First-principles data

amorphous indium gallium oxide with an atomic In:Ga ratio of 1:1, Ga atom (bonded to 5 O; 3.93 Å from the defect) at interstitial H (charge +1; as a hydroxyl; nearest metals Ga at 2.4 Å, In at 2.6 Å, Ga at 2.9 Å, In at 3.0 Å and In at 3.2 Å)
functional: DFT-r2SCAN
remark: such values missed their lab check; a learned potential made the glass
⁷¹Ga C_Q: -14.0 MHz
asymmetry parameter of the nuclear quadrupole interaction: 0.45

amorphous gallium zinc oxide with an atomic Ga:Zn ratio of 5:1, Ga atom (with a share of the trapped electrons; neighbours O at 1.89, 1.98 and 2.05 Å; nearest metal Ga at 2.48 Å; 1.66 Å from the defect) at an O vacancy holding one H (charge -1; as H on metal; the missing O was bonded to 3 Ga; nearest metals Ga at 1.5 Å, Ga at 1.7 Å, Ga at 2.1 Å, Ga at 3.2 Å and Ga at 3.4 Å)
functional: DFT-r2SCAN
remark: such values missed their lab check; a learned potential made the glass; metals trap two of the electrons, and in HSE06 such forms are almost never as stable as charge +1
⁷¹Ga C_Q: -37.1 MHz
asymmetry parameter of the nuclear quadrupole interaction: 0.38

non-crystalline Ga2O3, Ga atom (bonded to 4 O; 2.95 Å from the defect) at interstitial H (charge -1; as a hydroxyl; nearest metals Ga at 2.6 Å, Ga at 2.6 Å, Ga at 2.8 Å, Ga at 2.9 Å and Ga at 3.1 Å)
functional: HSE06 on r2SCAN geometries
remark: such values missed their lab check; a learned potential made the glass; metals trap two of the electrons, and in HSE06 such forms are almost never as stable as charge +1; includes a lasting rearrangement of the glass; the sign means little, as η is near 1
⁷¹Ga C_Q: -24.1 MHz

In-Ga-Zn oxide (amorphous, 1:3:2 metal atomic ratio), Ga atom (bonded to 4 O at 1.80 to 1.85 Å), defect-free, melt-quenched sample 2
functional: HSE06 on r2SCAN geometries
remark: such values missed their lab check; a learned potential made the glass
⁷¹Ga C_Q: -13.9 MHz